Simulation summary

crystal & system & functional & result \\
\hline
ATS-structured SiO$_{2}$ at a temperature of 330 K and a pressure of 3 bar & pure SF$_{6}$ gas & our DFT code (r2SCAN-D4) & heat of adsorption (−ΔH$_{ads}$) 38.6 kJ/mol \\
SiGeO$_{4}$ with the STF topology at 345 K and 6 bar & pure Cl$_{2}$ gas & VASP (PBE-D3) & heat of adsorption (−ΔH$_{ads}$) 33.9 kJ/mol; intracrystalline diffusion barrier 1.79 RT; base-10 logarithm of the Henry's law coefficient in mmol/g/bar 1.29 \\